- RbAg$_{2}$AuS$_{2}$ (space group C2/m, #12), C2/m configuration, 33% heteroatomic pairs: r²SCAN-L m$_{e}$* 0.45 mₑ
- C$_{3}$H$_{20}$N$_{4}$Se$_{10}$ (space group Fmm2, #42): HSE06+D3 m$_{e}$* 0.96 mₑ